First-principles data

compound	space group	system	method	result
AgInGe2O6	R-3	(11-20) surface, 7.8 Å film	AM05	conduction band minimum below the vacuum level 5.2 eV
CaMoS2Cl	I-4m2	(1 0 0) face, 5.7 Å slab	GGA-PBE	calculated energy band gap 0.0 eV